Calculated properties

[r2SCAN] SrRhCu2 (R-3m): reflectivity at 450 nm = 54 %, reflectivity at 550 nm = 52 %, reflectivity at 633 nm = 51 %, reflectivity at 650 nm = 50 %